Calculated properties

Task: estimate the DFT (r2SCAN) result for Ba3P2Se8 (R-3m).
Answer: effective mass of electrons 0.26 m_e

Q: What does SevenNet-l3i5 (machine-learned potential) give for Cs₃PS₃ (R3m, rhombohedral)?
A: The mean atomic volume is 37.6 A^3/atom.

Q: What does r²SCAN+D4 give for MgZnSSe (P-4m2) (+3% biaxial strain in the (001) plane)?
A: The strain energy is 7.881 meV atom⁻¹ and the ⟨σ∥⟩ (tension positive) is 1.810 GPa.

Task: estimate the DFT (r2SCAN) result for RuRb₂ClBr₅ (I4mm, tetragonal).
Answer: calculated band-gap energy 0.19 eV

Task: estimate the TM result for dipotassium disulfide (Immm, orthorhombic).
Answer: mean atomic volume 31.8 A^3/atom

Task: estimate the HISS result for Zr₃C (C2/m, monoclinic).
Answer: DOS near EF (about ±0.4 eV) 0.596 states/eV per atom

Task: estimate the r²SCAN+SOC result for Nb₈AsP₇ (Cmm2, orthorhombic).
Answer: E_f -1.07 eV per atom

Q: What does PBEsol+SOC give for PdTiTe₄ (P3̄m1, trigonal) (remark: doubtful: the average over energy may be far from the value at the Fermi level itself, and can even change the other way)?
A: The DOS near EF (about ±0.2 eV) is 0.657 states/eV per atom.